crystal & symmetry & theory & remark & bulk modulus divided by modulus of rigidity & longitudinal wave velocity [km s⁻¹] & v_t [km s⁻¹] & v_m [km s⁻¹] & Debye temperature T_D [K] & minimum lattice thermal conductivity κ_min [W/m-K] \\
\hline
tetragonal PdMg2Sc2 & I4/mmm, No. 139 & r2SCAN & metallic, and in good metals electrons carry most of the heat & 1.73 & 5.33 & 3.05 & 3.38 & 365 & 0.83 \\
orthorhombic RuMo5Nb6 & Immm, No. 71 & r2SCAN & metallic, and in good metals electrons carry most of the heat & 2.45 & 6.10 & 3.14 & 3.51 & 410 & 1.1 \\
tetragonal Rh3Fe4 & I4/mmm, No. 139 & r2SCAN & metallic, and in good metals electrons carry most of the heat & 2.28 & 5.79 & 3.05 & 3.41 & 430 & 1.2 \\
monoclinic Sn5La4Ge2 & P2/m, No. 10 & r2SCAN & metallic, and in good metals electrons carry most of the heat & 1.95 & 3.87 & 2.14 & 2.38 & 232 & 0.48 \\